Simulation summary

N on O's site next to interstitial Cu in α-quartz SiO2 (P3221) (charge +1, spin 1/2, about C1 symmetry, nucleus: O with 2 Si at 1.63 to 1.67 Å and 1 Cu at 2.31 Å, 2.31 Å from the atom with the most spin) was studied in DFT-HSE06, where its net p spin on the atom (in its PAW sphere) equals 0.034 electrons. Boron in an interstitial position (Bᵢ) in monoclinic hafnium oxide (P2₁/c) (charge +2, spin 1/2, about C1 symmetry, nucleus: O with 1 B at 1.48 Å and 3 Hf at 2.20 to 2.26 Å, 1.48 Å from the atom with the most spin) was studied in DFT-HSE06 (remark: this charge is never the stable one), where its net p spin on the atom (in its PAW sphere) equals 0.022 electrons.